PBEsol+DMFT run on tetragonal CaNiGa₆ (#123) finished: largest lasting moment of a d shell in the paramagnet = 0.031 μB, largest instantaneous moment of a d shell = 0.959 μB
PBEsol+DMFT run on cubic V₂Si₂O₇ (#227) finished: largest lasting moment of a d shell in the paramagnet = 1.983 μB, largest instantaneous moment of a d shell = 2.159 μB
PBEsol+DMFT run on Co2NiGa3 (P-3m1), (10-10) surface, 7.0 Å film finished: largest lasting moment of a d shell in the paramagnet = 0.506 μB, largest instantaneous moment of a d shell = 1.446 μB, mass enhancement of the quasiparticles = 1.609
PBEsol+DMFT run on tetragonal CoPd₃ (#123) finished: largest lasting moment of a d shell in the paramagnet = 1.900 μB, largest instantaneous moment of a d shell = 2.021 μB
PBEsol+DMFT run on CrCoPt2 (P4/mmm), neutral Co vacancy, 32-atom cell finished: largest lasting moment of a d shell in the paramagnet = 2.978 μB, largest instantaneous moment of a d shell = 3.381 μB
PBEsol+DMFT run on Ni2In3 (P-3m1), Sc substituting for Ni, 16.7% Sc finished: largest lasting moment of a d shell in the paramagnet = 0.041 μB, largest instantaneous moment of a d shell = 0.973 μB
PBEsol+DMFT run on CoSi (Pnma) finished: largest lasting moment of a d shell in the paramagnet = 0.221 μB, largest instantaneous moment of a d shell = 1.346 μB, mass enhancement of the quasiparticles = 1.524
PBEsol+DMFT run on Pd3NiCu2 (P4/mmm) finished: largest lasting moment of a d shell in the paramagnet = 0.897 μB, largest instantaneous moment of a d shell = 1.060 μB
PBEsol+DMFT run on rhombohedral PbRu₂ZrO₆ (#146) finished: largest lasting moment of a d shell in the paramagnet = 0.746 μB, largest instantaneous moment of a d shell = 1.431 μB
PBEsol+DMFT run on orthorhombic MnFe₂Co₂ (#69), (001) facet, 9.9 Å film finished: largest lasting moment of a d shell in the paramagnet = 2.856 μB, largest instantaneous moment of a d shell = 3.233 μB
PBEsol+DMFT run on Ti2Co5Cu (I4/mmm) finished: largest lasting moment of a d shell in the paramagnet = 0.534 μB, largest instantaneous moment of a d shell = 1.617 μB, mass enhancement of the quasiparticles = 1.686
PBEsol+DMFT run on cotunnite-type MnF₂, (001) facet, 10.3 Å film (remark: not the ground state) finished: largest lasting moment of a d shell in the paramagnet = 4.923 μB, largest instantaneous moment of a d shell = 4.930 μB
PBEsol+DMFT run on MgScNi, (001) film, about 8 Å thick (on the ordered crystal's own axes), with In for the outermost Mg finished: largest lasting moment of a d shell in the paramagnet = 0.041 μB, largest instantaneous moment of a d shell = 0.997 μB, mass enhancement of the quasiparticles = 1.062
PBEsol+DMFT run on orthorhombic Mn₂Fe₂Pd₃ (#44) finished: largest lasting moment of a d shell in the paramagnet = 2.828 μB, largest instantaneous moment of a d shell = 3.224 μB
PBEsol+DMFT run on orthorhombic Co₂NiAl₃ (#65) finished: largest lasting moment of a d shell in the paramagnet = 0.281 μB, largest instantaneous moment of a d shell = 1.337 μB, mass enhancement of the quasiparticles = 1.482
PBEsol+DMFT run on orthorhombic CoCrAs₂ (#31), (100) facet, 5.2 Å film finished: largest lasting moment of a d shell in the paramagnet = 3.845 μB, largest instantaneous moment of a d shell = 4.012 μB